Simulation summary

crystal	space group	theory	result
As4Nb2Sr3	Pnma	r²SCAN	net magnetization 0.00 μ_B/atom
ordered CdTe0.25Se0.75	Pmm2	r2SCAN+rVV10	density ρ 5.66 g/cm³; energy above the convex hull of competing phases 8 meV per atom; cohesive energy per atom 2.66 eV atom⁻¹